Calculated properties

With PBEsol ΔSCF on r²SCAN+rVV10 geometries, we obtain for a Ga atom (in C2H6Ga; bonded to 2 C, and to 3 Al of the surface) of the adsorbed product of the step GaMe3 → GaMe2* + Me* on clean (111) surface of aluminum (coverage 0.91 per nm²) (remark: not checked against measurements; the product may have lower forms) a work-function-corrected Ga 2p3/2 core-level shift relative to Ga bonded to 3 C in gaseous GaMe3 (adsorbate-free surface Φ added) of -2.73 eV.
Calculations on a substitutional Ta impurity at the Hf site paired with a substitutional N impurity at the O site in monoclinic hafnium oxide (space group P2_1/c) (on the O site with 3 Hf neighbours at a mean 2.08 Å, net spin 1 μB at charge +3 and 0 μB at charge +2, in a metastable form at charge +3) with r²SCAN + one-dimensional multiphonon theory with HSE06 coupling (remark: one charge is never the lowest (negative U); the pair isn't bound at some charges; the host also self-traps holes; from an extrapolated curve; the repulsion is overstated; such values missed their lab check badly, and real capture can be far faster) yield a hole capture cross section by direct multiphonon emission at 300 K for the defect in charge state +2 of 3.5e-21 cm².
With RPBE on r²SCAN+rVV10 geometries, we obtain for an MFM capacitor at V = 0 (film: Pca21 ZrO2 (001), both electrodes: Mo (110)) (8 cation planes thick, bcc Mo strained to fit the film, abrupt single-domain model, polarization counted from cubic fluorite, with 1 O removed for each outermost cation at its top interface, polarized away from the top interface) (remark: not checked against measurements) a change in the top electron barrier on going from the stoichiometric to the off-stoichiometric interface of -0.19 eV.
Calculations on wurtzite GaN with Be on 12.5% of the cation sites and Sn on 12.5% of the cation sites (stress-free, one quasi-random Ga36Be6Sn6N48 cell, uniform polarization reversal through the layered hexagonal structure) with DFT (LDA) (remark: the same calculation in r2SCAN+rVV10 missed its lab check; real films switch at far lower fields) yield an intrinsic coercive field for forward switching, from the steepest slope of the energy path of 33.1 MV/cm and a theoretical intrinsic coercivity from the steepest slope of the polarization-reversal path, backward of 33.2 MV/cm.
Calculations on an O vacancy near the interface of amorphous HfO2 on amorphous SiO2 (2.0 Å into the amorphous HfO2 from interface 2, total charge +1, reaction: H in the O vacancy → the vacancy + H on a nearby anion) with r²SCAN + harmonic transition-state theory (remark: one path at one site in one model; only H's modes are counted; no tunnelling; not checked against measurements) yield a forward-rate isotope ratio, H over D, at T = 125 °C of 1.3, a forward-rate isotope ratio, H over D, at T = 400 °C of 1.4, a hydrogen-to-deuterium isotope effect on the backward reaction rate at 125 °C of 3.0 and a hydrogen-to-deuterium isotope effect on the backward reaction rate at 400 °C of 2.1.
With r²SCAN+rVV10, we obtain for interstitial Zr inside the layer in free-standing monolayer ZrNCl (β) (remark: the same atoms are lower as another defect; not checked against measurements) an E_form of the neutral defect relative to bulk hcp Zr of 3.75 eV.
Calculations on the reactant complex of the gas-phase oxidative addition Ir(EtCp) + Cl2 → Ir(EtCp)Cl2 (triplet) with ωB97X-D3(BJ) yield a S − S(separated reactants) at 298 K and 1 bar of -126.8 J/(mol K), a net Hirshfeld charge on the first reactant moiety of 0.01 e and a total spin population on the atoms of the first reactant of 1.98.
With DFT-r2SCAN, we obtain for a Zn atom (with a share of the trapped electrons; neighbours O at 2.02 and 2.14 Å; H at 1.75 Å; nearest metal Ga at 2.42 Å; 1.16 Å from the defect) at an O vacancy with one H 2.3 Å away (charge -1; as H on metal; the missing O was bonded to 2 Ga and 1 Zn; the metals nearest to the vacant site are Zn at 1.2 Å, Ga at 1.7 Å, Ga at 2.5 Å, Ga at 3.0 Å and Ga at 3.1 Å) in a-GaZnO (Ga:Zn = 2:1) (remark: such values missed their lab check; a learned potential made the glass; metals trap two of the electrons) a ⁶⁷Zn C_Q of 19.5 MHz and an EFG asymmetry parameter η of 0.86.